| formula | space group | theory | computed bandgap energy [eV] | experiment |
|---|---|---|---|---|
| orthorhombic Gd4Te7 | Pban, No. 50 | DFT-HSE06 | 0.0 | - |
| Zr4GaGe7 | Pmm2 | DFT-r2SCAN | 0.0 | - |
| 2H-copper scandium oxide | - | DFT-r2SCAN | 2.6 | CuScO2 (phase not stated): optical gap 3.3 eV |
| FeSi-type osmium monosilicide | - | DFT-r2SCAN | 0.6 | band gap 0.34 eV (cubic FeSi type, 300 K) |
| tetragonal ordered Mg0.25Cd0.5Zn0.25Te | I-4, No. 82 | HSE06 with spin-orbit coupling | 1.8 | - |
| tetragonal ordered Ba0.5Ca0.5TiO3 | I4mm, No. 107 | DD-r2SCANH with spin-orbit coupling | 4.3 | - |
| tetragonal aluminum phosphate (AlPO4) | I-4, No. 82 | DFT-HSE06 | 7.8 | AlPO4 (phase not stated): optical gap 8.1 eV |
| orthorhombic SnHfO4 | Cmmm, No. 65 | G0W0 with spin-orbit coupling | 4.7 | - |
| La3ZnCl3 | Pm-3m | r2SCAN+rVV10 | 0.0 | - |
| B6O | R-3m | DFT-HSE06 | 2.8 | - |
| YBiO4 | P21/c | r2SCANh | 2.2 | - |
| hexagonal InCsO2 | P63/mmc, No. 194 | DFT-r2SCAN | 2.7 | - |